Ba2ScTiO6 in Fm-3m, neutral O vacancy, 30-atom cell, from the pure elements
functional: GGA-PBEsol
remark: doubtful
defect formation enthalpy ΔH_f: 0.23 eV

SrCa3Zn8 in P3m1, neutral Sr-on-Ca antisite (next to 3 Ca, 1 Sr and 12 Zn), 36-atom cell, from the pure elements
functional: r2SCAN+SOC
defect formation enthalpy ΔH_f: 0.35 eV

rhombohedral InCsBr3 in R-3, neutral native indium interstitial, vs. pure elements, 30 atoms/cell
functional: r2SCAN+D4+SOC
remark: doubtful: it includes the strain energy of another functional's geometry
defect formation enthalpy ΔH_f: 1.21 eV

orthorhombic Bi2Au3Mg8 in Cmmm, neutral gold vacancy (12-fold site), vs. pure elements, 26 atoms/cell
functional: HSE
remark: doubtful: it includes the strain energy of another functional's geometry
defect formation enthalpy ΔH_f: 1.02 eV

double perovskite NbCoSr2O6 in Fm-3m, neutral interstitial lithium atom, vs. pure elements, 40 atoms/cell
functional: GGA-PBEsol
remark: doubtful
defect formation enthalpy ΔH_f: 0.82 eV

TaRu2Rh in P4/mmm, neutral Ru-on-Rh antisite, 32-atom cell, from the pure elements
functional: MACE-MPA-0 (machine-learned potential)
defect formation enthalpy ΔH_f: 0.54 eV

tetragonal Sc2K2As2O in I4/mmm, neutral oxygen vacancy, vs. pure elements, 35 atoms/cell
functional: SevenNet-l3i5 (machine-learned potential)
defect formation enthalpy ΔH_f: 5.33 eV

orthorhombic Zr3MgN in Pmmm, neutral interstitial boron atom, vs. pure elements, 30 atoms/cell
functional: GGA-PBEsol
defect formation enthalpy ΔH_f: -0.53 eV